Ti2N (space group P42/mnm), O migration by the interstitial mechanism, at the highest saddle for diffusion in three dimensions, O next to 6 Ti, host N displaced off the lattice sites | r²SCAN | closest O-Ti contact 1.95 Å | O distance to the closest unrelaxed Ti site (occupied sites only) 1.73 Å | distance from O to the nearest N vacancy 2.2 Å